A C atom (in CH3AlCl; bonded to 3 H and Al) of reacted AlMe2Cl (split into CH3AlCl (on O) and CH3 (on Si)) on amorphous SiO2 bearing 4.1 fluorine atoms per square nanometer (θ = 0.69 nm⁻²) was studied in PBEsol ΔSCF on r²SCAN+rVV10 geometries (remark: not checked against measurements; one small patch, and a learned potential made the glass; the surface is metastable, as it has a lower form; other products may be lower), where its ΔBE(C 1s) vs. C bonded to 3 H and Al in AlMe2Cl(g) equals -0.54 eV.